Calculated properties

r2SCAN+rVV10 run on shorted FeCAP made of (001)-oriented Pca21 Hf0.5Zr0.5O2 and Mo(110) electrodes, 8 cation planes thick, ordered alloy, bcc Mo strained to fit the film, abrupt single-domain model, polarization counted from cubic fluorite, planes counted from the interface that the polarization points away from (remark: not checked against measurements) finished: plane-resolved DOS at E = EF in cation plane no. 1 = 0.097 per eV per cation, plane-resolved DOS at E = EF in cation plane no. 2 = 0.0058 per eV per cation, plane-resolved DOS at E = EF in cation plane no. 3 = 0.00031 per eV per cation, plane-resolved DOS at E = EF in cation plane no. 4 = 2.7e-05 per eV per cation, plane-resolved DOS at E = EF in cation plane no. 5 = 5.3e-05 per eV per cation, plane-resolved DOS at E = EF in cation plane no. 6 = 0.00068 per eV per cation
r2SCAN+rVV10 run on shorted FeCAP made of (001)-oriented Pca21 Hf0.5Zr0.5O2 and W(110) electrodes, 8 cation planes thick, ordered alloy, bcc W strained to fit the film, abrupt single-domain model, polarization counted from cubic fluorite, with 1/2 O added and 1/2 H added for each outermost cation at its top interface, polarized away from the top interface, planes counted from the interface that the polarization points away from (remark: not checked against measurements) finished: plane-resolved DOS at E = EF in cation plane no. 1 = 0.030 per eV per cation, plane-resolved DOS at E = EF in cation plane no. 2 = 0.0016 per eV per cation, plane-resolved DOS at E = EF in cation plane no. 3 = 0.00012 per eV per cation, plane-resolved DOS at E = EF in cation plane no. 4 = 1e-05 per eV per cation, plane-resolved DOS at E = EF in cation plane no. 5 = 5e-05 per eV per cation, plane-resolved DOS at E = EF in cation plane no. 6 = 0.00063 per eV per cation